DFT results

hybrid DFT (HSE06) gives MgAl2Te4 (space group I-4) a calculated band gap of 2.93 eV.
hybrid DFT (HSE06) gives BiF6Tl (space group R-3m) a calculated band gap of 3.99 eV.
r²SCAN+U predicts that B2O5V2 (space group P2_1) has a calculated band gap of 2.68 eV.
hybrid DFT (HSE06) gives AcNaSe2 (space group R-3m) a calculated band gap of 3.06 eV.
hybrid DFT (HSE06) gives LiAlTe2 (lithium aluminum ditelluride) (space group P3m1) a calculated band gap of 1.01 eV.
r²SCANh gives Cd2LuNbO6 (space group R3) a calculated band gap of 3.88 eV.
hybrid DFT (HSE06) predicts that Sr2AuO2I (space group R-3m) has a calculated band gap of 3.53 eV.
DFT-PBE predicts that double perovskite Ba2MnMoO6 (space group Fm-3m) has a calculated band gap of 0.41 eV.
r²SCAN+U predicts that F12Mg3Ni2 (space group R3) has a calculated band gap of 1.50 eV.
DFT-PBE predicts that BMgOs (space group Fddd) has a calculated band gap of 0.00 eV.
DD-r²SCANH with spin-orbit coupling predicts that O6Rb4Sr (space group P-6) has a calculated band gap of 5.97 eV.
hybrid DFT (HSE06) gives YMoN3 (space group Pna21) a calculated band gap of 2.09 eV.
DFT (r2SCAN) gives KTeF7 (space group Cmcm) a calculated band gap of 4.28 eV.
hybrid DFT (HSE06) predicts that Bi2SrTe4 (space group R-3m) has a calculated band gap of 1.31 eV.
DD-r²SCANH with spin-orbit coupling predicts that P6Sn2Sr5 (space group Pbam) has a calculated band gap of 1.19 eV.
hybrid DFT (HSE06) gives InO4YZn (space group R3m) a calculated band gap of 3.28 eV.
hybrid DFT (HSE06) predicts that GeLiP (space group P6_3mc) has a calculated band gap of 0.76 eV.
rev-vdW-DF2 gives BiIrS3 (space group R-3) a calculated band gap of 0.28 eV.
In the lab, HgTe (phase not stated) shows a band gap of 0.0 eV (zero-gap material). hybrid DFT (HSE06) predicts that wurtzite mercuric telluride has a calculated band gap of 0.00 eV.
hybrid DFT (HSE06) gives AlCsO4Ti (space group F-43m) a calculated band gap of 6.08 eV.
r²SCAN+U predicts that FeNa2O3 (space group Cc) has a calculated band gap of 0.93 eV.
hybrid DFT (HSE06) gives CsIn2NaTe4 (space group I422) a calculated band gap of 1.72 eV.
hybrid DFT (HSE06) gives LiNaSe (space group Pnma) a calculated band gap of 3.55 eV.
r²SCAN+U gives CoO2Rb (space group P2_1) a calculated band gap of 1.63 eV.